Calculated properties

Task: estimate the r²SCAN result for an O atom (neighbours Ga at 1.96 Å (which has 4 O), Ga at 1.96 Å (4 O), Zn at 2.13 Å (5 O), In at 2.30 Å (6 O); 2.68 Å from the defect) at an O vacancy (charge +1; the missing O was bonded to 1 In, 1 Ga and 2 Zn; nearest metals In at 1.7 Å, Ga at 2.0 Å, Zn at 2.3 Å, Zn at 2.6 Å and Ga at 3.5 Å) in InGaZnO4 quenched into the amorphous state at 3 K ps⁻¹ (remark: a learned potential made the glass; this form is never the stable one in HSE06).
Answer: integrated s spin density within the atom's PAW sphere 0.004 electrons and α minus β p-electron population in the atom's PAW sphere 0.040 electrons